Co2 Fe1 Pd1 (P4/nmm, tetragonal); LDA; second-order elastic constant C$_{13}$: 215.9 GPa; second-order elastic constant C$_{33}$: 285.3 GPa; second-order elastic constant C$_{44}$: 136.3 GPa; largest on-site spin moment: 2.584 Bohr magnetons; local orbital moment on the most magnetic species: 0.058 Bohr magnetons; Poisson's ratio (Hill): 0.337
Ba1 Ca2 O1 P2 Sr1 (I4mm, tetragonal); PBEsol; second-order elastic constant C$_{13}$: 27.09 GPa; second-order elastic constant C$_{33}$: 97.89 GPa; second-order elastic constant C$_{44}$: 29.33 GPa; Poisson's ratio (Hill): 0.226; isotropic aggregate V$_{P}$: 5.330 km/s; isotropic aggregate V$_{S}$: 3.171 km/s